{"compound": "clean TiN(100)", "system": "tricarbonyl(trimethylenemethane)ruthenium adsorbed on a full inhibitor layer of benzenethiol (bound by PhSH → C6H5S* + ½ H2; 2.8 per nm²), surface cell area 1.78 nm²", "method": "optB88-vdW//r2SCAN+rVV10", "remark": "not checked against measurements; its electronic state is in doubt", "E_ads of the molecule (negative = bound) [eV]": -0.66}
{"compound": "OH- and NH-terminated β-Si3N4(0001) (6.0 OH/nm², 6.0 NH/nm²)", "system": "trimethoxy(propyl)silane adsorbed, surface cell area 1.50 nm²", "method": "rev-vdW-DF2//r2SCAN+rVV10", "remark": "not checked against measurements; the slab has a lower form", "E_ads of the molecule (negative = bound) [eV]": -0.94}
{"compound": "amorphous HfO2 surface bearing 6.7 OH groups per nm²", "system": "MoO2Br2 adsorbed, surface cell area 1.19 nm²", "method": "r2SCAN+rVV10", "remark": "not checked against measurements; one patch of a glass that a learned potential made", "E_ads of the molecule (negative = bound) [eV]": -2.01}
{"compound": "amorphous SiO2 surface bearing 4.1 OH groups per nm²", "system": "dimethylbis(methylcyclopentadienyl)hafnium adsorbed on a full inhibitor layer of bis(dimethylamino)dimethylsilane (bound by SiMe2(NMe2)2 + H* → SiC4H12N* + C2H7N; 2.1 per nm²), less one molecule per cell,, surface cell area 1.45 nm²", "method": "rev-vdW-DF2//r2SCAN+rVV10", "remark": "not checked against measurements; one patch of a glass that a learned potential made; the reference layer relaxed to a lower form; the slab has a lower form", "E_ads of the molecule (negative = bound) [eV]": -0.80}
{"compound": "amorphous Al2O3 with 7.2 OH per nm²", "system": "MoCl5 adsorbed on a full inhibitor layer of ethanethiol (bound by EtSH + OH* → C2H5S* + H2O; 4.5 per nm²), less one molecule per cell,, 1.11 nm² cell", "method": "HSE06-D3(BJ)//r2SCAN+rVV10", "remark": "not checked against measurements; one patch of a glass that a learned potential made; the slab has a lower form", "E_ads of the molecule (negative = bound) [eV]": -1.57}
{"compound": "bare ruthenium(0001)", "system": "trichloro(cyclopentadienyl)hafnium adsorbed on a full inhibitor layer of aniline (bound by aniline → C6H6N* + ½ H2; 1.9 per nm²), less one molecule per cell,, surface cell area 1.57 nm²", "method": "rev-vdW-DF2//r2SCAN+rVV10", "remark": "not checked against measurements", "E_ads of the molecule (negative = bound) [eV]": -2.19}
{"compound": "bare tungsten(110)", "system": "tetrakis(dimethylamido)hafnium adsorbed on a full inhibitor layer of (dimethylamino)trimethylsilane (bound by SiMe3(NMe2) → SiC5H14N* + ½ H2; 2.0 per nm²), surface cell area 1.48 nm²", "method": "r2SCAN+rVV10", "remark": "not checked against measurements", "E_ads of the molecule (negative = bound) [eV]": -0.69}
{"compound": "native oxide of tungsten, modeled as amorphous WO3 with 4.1 OH per nm²", "system": "MoCl5 adsorbed on a full inhibitor layer of bis(dimethylamino)dimethylsilane (bound by SiMe2(NMe2)2 + 2 H* → SiC4H13N* + C2H7N; 2.0 per nm²), surface cell area 1.46 nm²", "method": "HSE06-D3(BJ)//r2SCAN+rVV10", "remark": "not checked against measurements; one patch of a glass that a learned potential made; other bonds change too", "E_ads of the molecule (negative = bound) [eV]": -0.82}
{"compound": "bare copper(111)", "system": "Hf(NO3)4 adsorbed on a full inhibitor layer of aniline (bound by aniline → C6H6N* + ½ H2; 5.4 per nm²), surface cell area 1.48 nm²", "method": "rev-vdW-DF2//r2SCAN+rVV10", "remark": "not checked against measurements", "E_ads of the molecule (negative = bound) [eV]": -0.46}
{"compound": "Cu2O(100) model of the Cu native oxide, with 5.6 bridging OH sites per nm²", "system": "tricarbonyl(trimethylenemethane)ruthenium adsorbed on a full inhibitor layer of ethanol (bound by EtOH + OH* → C2H5O* + H2O; 5.6 per nm²), less one molecule per cell,, surface cell area 1.43 nm²", "method": "HSE06-D3(BJ)//r2SCAN+rVV10", "remark": "not checked against measurements", "E_ads of the molecule (negative = bound) [eV]": -0.68}
{"compound": "amorphous TiO2 surface bearing 4.1 OH groups per nm²", "system": "aniline adsorbed, surface cell area 1.46 nm²", "method": "r2SCAN+rVV10", "remark": "not checked against measurements; one patch of a glass that a learned potential made", "E_ads of the molecule (negative = bound) [eV]": -1.30}
{"compound": "bare Mo(110)", "system": "bis(tert-butylimido)bis(dimethylamido)molybdenum adsorbed on a full inhibitor layer of (dimethylamino)trimethylsilane (bound by SiMe3(NMe2) → SiC5H14N* + ½ H2; 2.0 per nm²), 1.54 nm² cell", "method": "optB88-vdW//r2SCAN+rVV10", "remark": "not checked against measurements; includes a rearrangement of the surface; the inhibitors move aside, over an unknown barrier", "E_ads of the molecule (negative = bound) [eV]": -1.24}